r2SCAN+rVV10 gives a PdAuIn₂(110) slab in #225 (9.4 Å film) a surface energy of 0.8 J m-2.
SevenNet-l3i5 (machine-learned potential) gives Cu₂Al₂SSe₃ in #5 a formation energy per atom of -0.7 eV per atom.